Task: estimate the r2SCAN+rVV10 result for OH adsorbed on hydroxylated α-Al2O3(0001), with 5.1 terminal OH and 5.1 bridging OH per nm² (coverage 0.73 per nm², reacted: OH2 (with H from the surface, on Al)) (remark: not checked against measurements; other products may be lower).
Answer: E_ads for reactive adsorption from the gas phase (negative if exothermic) -1.47 eV